DFT results

| formula | case | method | remark | energy of the segregated solute minus that of the solute on a substitutional site in bulk TaN [eV] |
|---|---|---|---|---|
| substitutional Al on Ta sites at the (10-12) twin boundary of WC-type TaN | solute swapped for a Ta atom 0.2 Å from the plane of the boundary, one per 0.69 nm² of boundary area | r²SCAN | not checked against measurements | -1.35 |